Calculated properties

GeB2Se5 (C2) by r²SCAN+rVV10 => atomic volume 20 Å³ per atom